DFT results

formula; symmetry; case; functional; remark; shortest Pb–O bond length, q = +1 [Å]; Δr(Pb) from the lattice site, q = +1 [Å]
rhombohedral BTO; R3m; Pb atom occupying a Ti lattice site; r2SCAN; this charge state isn't settled; 2.12; 0.11